First-principles data

Within r2SCAN+D3(BJ), Ga2InBAs4 in No. 160 (remark: doubtful: it includes the strain energy of another functional's geometry) is found to have a formation energy per atom of -0.13 eV/atom.

Within r2SCAN+D3(BJ), TaSSe in R3m is found to have a formation energy per atom of -1.09 eV/atom.